Simulation summary

DFT-HSE06 gives monoclinic HgAg₂SiOTeSe₂ in #8 a mixing energy relative to Ag₂HgSiOTe₃ and Ag₂HgSiOSe₃ in the Cm structure of 11.01 meV/atom.